Task: estimate the PBE result for Cs3NaSn4 intermetallic (space group Cmcm, orthorhombic).
Answer: E_f -0.32 eV/atom

Task: estimate the PBE result for LaLu2O4Cl (space group Cmcm).
Answer: E_f -3.35 eV/atom

Q: What does PBE give for ZnSb2O6 (space group P42/mnm)?
A: The E_f is -1.36 eV/atom.

Task: estimate the r2SCAN result for HfMnPd2 intermetallic (space group I4/mmm, tetragonal).
Answer: E_f -0.59 eV/atom

Task: estimate the r2SCAN result for the lithium nickel cobalt oxide Li3Ni4CoO8 (space group C2/m, monoclinic).
Answer: E_f -1.50 eV/atom

Task: estimate the r2SCAN result for LiSbS2 (space group C2/m).
Answer: E_f -0.78 eV/atom

Q: What does r2SCAN give for CsPd3TlPb4 (space group P6/mmm)?
A: The E_f is -0.26 eV/atom.

Q: What does HSE06 give for barium sulfate (space group I41/amd, tetragonal)?
A: The E_f is -2.31 eV/atom.
Measurements on BaSO4 (Pnma) find a formation enthalpy of -1464.4 kJ/mol (298 K).

Task: estimate the r2SCAN result for Fe2Ir3Al (space group P-3m1).
Answer: E_f -0.47 eV/atom

Task: estimate the PBE result for Cs2RbLaF6 (space group Fm-3m).
Answer: E_f -3.26 eV/atom

Task: estimate the HSE06 result for PbAu2F8 (space group I422).
Answer: E_f -1.50 eV/atom

Task: estimate the PBE result for Ti2Nb7V intermetallic (space group P4mm, tetragonal).
Answer: E_f 0.04 eV/atom

Q: What does r2SCAN give for K2AuSb (space group Cmcm)?
A: The E_f is -0.62 eV/atom.

Task: estimate the PBE result for NpRh3 intermetallic (space group Pm-3m, cubic).
Answer: E_f -0.40 eV/atom

Q: What does r2SCAN+U give for the cesium cadmium vanadium fluoride Cs2CdVF6 (space group Fm-3m, cubic)?
A: The E_f is -2.89 eV/atom.

Q: What does r2SCAN give for BaLaScHfO6 (space group R3, rhombohedral)?
A: The E_f is -3.70 eV/atom.

Q: What does r2SCAN give for Rb2O (space group Cmcm)?
A: The E_f is -0.94 eV/atom.
When Rb2O (antifluorite, Fm-3m) is measured, the formation enthalpy is -330 kJ/mol (298 K).

Task: estimate the r2SCAN+U result for nickel niobate (space group P42/mnm, tetragonal).
Answer: E_f -2.62 eV/atom

Task: estimate the r2SCAN+U result for the potassium sodium cobalt oxide KNaCoO3 (space group I4mm, tetragonal).
Answer: E_f -1.27 eV/atom

Q: What does HSE06 give for chalcopyrite AgInS2 (space group I-42d)?
A: The E_f is -0.56 eV/atom.

Task: estimate the r2SCAN+rVV10 result for the barium palladium fluoride BaPdF4 (space group P42/mmc, tetragonal).
Answer: E_f -2.77 eV/atom

Task: estimate the r2SCAN result for SrPt2 intermetallic (space group P63/mmc, hexagonal).
Answer: E_f -0.88 eV/atom

Task: estimate the r2SCAN+D4 result for IrTeCl (space group P-3m1, trigonal).
Answer: E_f -0.45 eV/atom

Task: estimate the r2SCAN+rVV10 result for Bi2CdSe4 (space group Fd-3m).
Answer: E_f -0.48 eV/atom

Q: What does r2SCAN+U give for potassium ferrate(V) (space group I-42m, tetragonal)?
A: The E_f is -1.45 eV/atom.

Q: What does r2SCAN give for Mn2Fe2SiP (space group P-6, hexagonal)?
A: The E_f is -0.46 eV/atom.

Q: What does HSE06 give for Hf7Ti3O20 (space group P2/c)?
A: The E_f is -3.48 eV/atom.

Q: What does HSE06 give for the strontium hafnium nitride SrHfN2 (space group I41/amd, tetragonal)?
A: The E_f is -1.18 eV/atom.

Task: estimate the PBE result for chromium nitride (space group P-6m2, hexagonal).
Answer: E_f -0.50 eV/atom
In experiments on CrN (Fm-3m), the formation enthalpy is -0.646 eV/atom (298 K).

Q: What does r2SCAN+rVV10 give for NaPbCl3 (space group Pnma)?
A: The E_f is -1.71 eV/atom.

Task: estimate the r2SCAN+rVV10 result for GdPdZnGa3 (space group Cmcm).
Answer: E_f -0.60 eV/atom

Task: estimate the r2SCAN+U result for the silver manganese oxide AgMn4O8 (space group I4/m, tetragonal).
Answer: E_f -1.71 eV/atom